Task: estimate the DFT (r2SCAN) result for a rhombohedral Rh7Sr3Li2(10-11) slab in #166.
Answer: surface energy 1.20 J/m2

Task: estimate the r2SCAN+rVV10 result for tetragonal MnGeTe2 in #123.
Answer: largest atomic moment 4.40 μB, magnetisation 0.00 T and lead of parallel spins over the best other order -76 meV per magnetic atom

Task: estimate the DFT (r2SCAN) result for tetragonal TmB2C2 in #127.
Answer: density 7.29 g/cm³, energy above competing phases -9 meV/atom and states at Fermi level 0.17 per eV per atom

Task: estimate the HSE06, with the vacuum from r2SCAN+rVV10 result for an I-copper tungsten sulfide(001) slab.
Answer: ionisation energy by HSE06 6.31 eV and electron affinity by HSE06 at the most stable face 3.97 eV

Task: estimate the DFT (r2SCAN) result for RbNa2BaH5 in P4/mmm.
Answer: energy of formation -0.37 eV/atom

Task: estimate the r2SCAN+rVV10 result for YIn3Te4 in Pm-3m.
Answer: volume 30.7 Å³/atom

Q: What does DFT (r2SCAN) give for Eu2O2Br in I4/mmm (remark: the magnetic order is undecided)?
A: The net moment is 2.60 μB/atom.

Task: estimate the RPBE result for Pt/Ru(0001), 300 °C, 10000 Pa (remark: counted from water less hydrogen).
Answer: energy of adsorbed O 2.26 eV